LuIrSn in P-62m was studied in DFT-r2SCAN, where its plasma frequency equals 3.62 eV, its rms Fermi velocity equals 4.21 ×10⁵ m/s, its resistivity times mean free path equals 17.9 ×10⁻¹⁶ Ω m², its lowest plasma frequency equals 3.01 eV, its highest plasma frequency equals 4.61 eV and its resistivity times mean free path along best axis equals 10.9 ×10⁻¹⁶ Ω m².